Simulation summary

ZrTa2 in Fd-3m, neutral H interstitial, 24-atom cell, Ta-rich by PBEsol => ΔEf -1.0 eV
Mg4La5Ag in P4/mmm, tetragonal, Ag_i[0], 40-atom cell, from the pure elements by r2SCAN => ΔEf 0.7 eV
LaNi2Al3 in P6/mmm, neutral Al-on-Ni antisite, 54-atom cell, from the pure elements by OFR2 (remark: doubtful: it includes the strain energy of another functional's geometry) => ΔEf 0.3 eV
Ca3La5 in P4/mmm, tetragonal, V_La[0] (site 1 of 3), 32-atom cell, La-rich by r2SCAN => ΔEf 1.2 eV